Crystal  Space group  Case  Functional  Defect formation energy [eV]
Sn2GeSSe5  P1  neutral Se-on-Ge antisite, 36-atom cell, from the pure elements  PET-OMAD-S+D3(BJ) (machine-learned potential)  0.80